Simulation summary

| Formula | Symmetry | Theory | net spin moment [Bohr magnetons per atom] |
|---|---|---|---|
| Na4FeNi2O6 | C2/m | r²SCAN | 0.31 |
| CsTlCoO$_{2}$ | Cccm, #66 | r²SCAN | 0.00 |